Simulation summary

rhombohedral KNaB2O4 in R32 was studied in GGA-PBEsol, where its mean atomic volume equals 13 Å³ per atom.
Within an independent-particle absorption spectrum (r2SCAN, shifted to HSE06's gap), hexagonal NaSnP in P63mc (remark: by direct transitions alone, 0.85 eV above the indirect gap) is found to have a threshold energy hν for an absorption coefficient of 1 per micron of 1.89 eV.